amorphous MoO3 with 4.1 OH per nm² (a model of molybdenum's native oxide), MoO2Cl2 adsorbed on a full inhibitor layer of pyridine (bound by pyridine → C5H4N* + H*; 2.0 per nm²), less one molecule per cell,, 1.46 nm² cell, gas at 10 Pa | transition-state theory on rev-vdW-DF2//r²SCAN+rVV10 (remark: not checked against measurements; a better pose may have been missed; its electronic state is in doubt; one patch of a glass that a learned potential made; with estimated vibrations) | log₁₀ of the equilibrium fractional surface coverage of the undissociated molecule at 400 °C, reactions excluded: -6.7
amorphous Al2O3 surface with an OH density of 7.2 nm⁻², (cyclopentadienyl)indium adsorbed on a full inhibitor layer of aniline (bound by aniline + OH* → C6H6N* + H2O; 4.5 per nm²), less one molecule per cell,, 1.11 nm² surface unit cell, gas-phase pressure of 10 Pa | transition-state theory on rev-vdW-DF2//r²SCAN+rVV10 (remark: not checked against measurements; one patch of a glass that a learned potential made; the slab has a lower form; with estimated vibrations) | log₁₀ of the equilibrium fractional surface coverage of the undissociated molecule at 250 °C, reactions excluded: -9.2